Calculations on Zn2NpO2(PO4)2 in C2/m with r2SCAN meta-GGA yield a size of the spin moment per neptunium atom with spin-orbit interaction included of 0.79 Bohr magnetons and a total spin magnetization with SOC of 0.93 μB per formula unit.